Computed values

Q: What does r2SCAN on r2SCAN+rVV10 geometries give for a Cl atom (in ClF2; bonded to 2 F, and to O of the surface) of reacted ClF3 (split into ClF2 (on O and Zn) and F (on Zn)) on hydroxylated wurtzite ZnO(0001), with 5.6 bridging OH per nm² (coverage 0.92 per nm²) (remark: the slab has an unscreened polarization field; other products may be lower)?
A: The ground-state QTAIM charge of Cl is 1.12 e.

Q: What does r2SCAN on r2SCAN+rVV10 geometries give for a Cl atom (bonded to 2 F, and to O of the surface) of intact adsorbed ClF3 on hydroxylated m-ZrO2(-111) at a bridging OH coverage of 4.5 nm⁻² (adsorbed at an areal density of 0.75/nm²) (remark: at best metastable, as a reacted form is lower)?
A: The ground-state QTAIM charge of Cl is 1.09 e.

Q: What does r2SCAN on r2SCAN+rVV10 geometries give for a Cl atom (in Cl3Nb; bonded to Nb; accepting an H bond from O; Cl-Nb 2.34 Å; one of 2 alike) of the adsorbed product of the step O-H* + O-NbCl4* → (O)2NbCl3* + HCl (earlier: NbCl5 binds at O-H and loses Cl as HCl) on amorphous SiO2 with 4.1 OH groups/nm² (adsorbed at an areal density of 0.69/nm²) (remark: one small patch, and a learned potential made the glass; the surface is metastable, as it has a lower form; the product may have lower forms)?
A: The ground-state QTAIM charge of Cl is -0.54 e, the atoms-in-molecules (AIM) charge on Cl with the core vacancy present and its charge counted is 0.10 e, the number of electrons gained by the adsorbate on core-hole formation from Bader analysis, which overestimates the charge transfer is 0.22 and the initial-state Cl 2p3/2 CLS range over like atoms (max − min) is 0.35 eV.

Task: estimate the DFT (r2SCAN) result for Cl interstitial migration in Ni3Si (trinickel silicide) in Pm-3m (highest-lying saddle configuration for diffusion in 3D, chlorine neighboured by 4 Ni and 1 Si, host nickel dislodged from lattice sites).
Answer: Bader charge on Cl -0.66 e and QTAIM atomic basin volume of Cl 12.4 Å³

Q: What does r2SCAN on r2SCAN+rVV10 geometries give for a Cl atom (bonded to Hf of the surface) of reacted HfCl4 (split into Cl3Hf (on Hf and O) and Cl (on Hf)) on bare amorphous HfO2 (coverage 0.84 per nm²) (remark: one small patch, and a learned potential made the glass; other products may be lower)?
A: The ground-state QTAIM charge of Cl is -0.66 e, the atoms-in-molecules (AIM) charge on Cl with the core vacancy present and its charge counted is 0.07 e and the number of electrons gained by the adsorbate on core-hole formation from Bader analysis, which overestimates the charge transfer is 0.23.